DFT results

A loss peak (mostly the antisymmetric C-H stretch of CH3 bonded to Si) in the infrared difference spectrum (after less before, reacting groups only, field normal to the surface, 20 cm-1 line width) of the step O-SiMe3* + AlCl3 → O-AlCl2* + SiMe3Cl (earlier: SiMe3(NMe2) binds at O-H and loses NMe2 as HNMe2) on α-cristobalite SiO2(101) surface with 4.9 single silanol groups per nm² (1.6 nm² cell) was studied in r2SCAN+rVV10 (remark: not checked against measurements; the product may have lower forms), where its integrated IR intensity of a single line as high as the loss peak, per cell equals 16 km/mol. A loss peak (mostly the umbrella of CH3 bonded to O) in the infrared difference spectrum (after less before, reacting groups only, field normal to the surface, 20 cm-1 line width) of the step OMe* + H* → MeOH (earlier: MeOH dissociates at a bond to H) on pristine Ir(111) slab (1.0 nm² cell) was studied in r2SCAN+rVV10 (remark: not checked against measurements; the product may have lower forms), where its integrated IR intensity of a single line as high as the loss peak, per cell equals 2.5 km/mol. A loss peak (mostly the Si-H stretch of SiH bonded to Ge and two Si) in the infrared difference spectrum (after less before, reacting groups only, field normal to the surface, 20 cm-1 line width) of the step SiHCl3(g) → SiHCl2* + Cl* (at two bonded surface atoms (bare Ge and bare Ge)) on otherwise hydrogen-terminated Si(110) surface (1.3 nm² cell) was studied in r2SCAN+rVV10 (remark: not checked against measurements; the product may have lower forms), where its integrated IR intensity of a single line as high as the loss peak, per cell equals 11 km/mol.